Computed values

## Na2Mg11Ga6 (R-3m)
r²SCAN results
energy of formation: -0.05 eV/atom

## DyHgSn (P6₃/mmc)
r²SCAN results
volume: 25.7 Å³/atom

## Sr₂MnSi₂O₇ (P-42₁m)
r2SCAN, Reuss's bound at 300 K results
Reuss bulk modulus at 300 K by r2SCAN: 87.4 GPa

## Cu₃Si₅P₈ (C2)
PBEsol, Reuss's bound at 300 K results
Reuss bulk modulus at 300 K by PBEsol: 101.2 GPa